First-principles data

[r²SCAN] ScPd₂Ag [P4/mmm]: formation energy = -0.69 eV/atom
[r2SCAN+rVV10] Cs3Rb3CdBr8 [R-3m]: formation energy = -1.79 eV/atom